DFT results

HfZrO4 (space group Pc), Cr replacing Hf (Cr_{Hf}), polar orthorhombic phase, Hf and Zr in alternate (001) planes, charge +1, spin 1/2, about C1 symmetry; DD-PBE0 on HSE06 geometries (remark: may be spin-contaminated); net spin on all the Cr atoms 1.17 electrons; net spin on all the Hf atoms 0.01 electrons; net spin on all the O atoms -0.19 electrons; net spin on all the Zr atoms 0.01 electrons
rutile SnO2 (space group P4_2/mnm), Cr replacing Sn (Cr_{Sn}), charge -1, spin 3/2, about D2h symmetry; DD-PBE0 on HSE06 geometries; net spin on all the Cr atoms 2.87 electrons; net spin on all the O atoms 0.10 electrons; net spin on all the Sn atoms 0.02 electrons